Simulation summary

GGA-PBEsol predicts that Rb3VO4 (I-42m) has a volume of 22.3 Å³ per atom. HSE gives CrIr5 (P-62m) a volume of 13.5 Å³ per atom. vdW-DF2 gives GaZn2AgBa (Imm2) (at 3 GPa) a volume of 24.4 Å³ per atom. r²SCAN gives TaHf3C2N2 (P4/mmm) a volume of 11.7 Å³ per atom. MACE-MPA-0+D3(BJ) (machine-learned potential) predicts that Sr6SiGeO2 (Imm2) has a volume of 24.8 Å³ per atom. GGA-PBEsol gives Lu2Zn2Al4SiGe (Amm2) a volume of 17.5 Å³ per atom. PET-OMat-S (machine-learned potential) gives ZrRb2ClI3Br2 (Cm) (uniaxially strained by +1% along [001]) a volume of 42.3 Å³ per atom. MS0 predicts that Au3Nb (P4/nmm) has a volume of 17.2 Å³ per atom.